Calculated properties

According to r2SCAN, Ga$_5$Rh (Cmcm, orthorhombic) has an average Bader charge of Rh of -0.99 e and an average Bader charge of Ga of 0.20 e.

According to r²SCAN+rVV10, SrPb3Sn2Se6 (C2/m) has an average Bader charge of Sr of 1.48 e, an average Bader charge of Pb of 0.94 e, an average Bader charge of Sn of 0.95 e and an average Bader charge of Se of -1.03 e.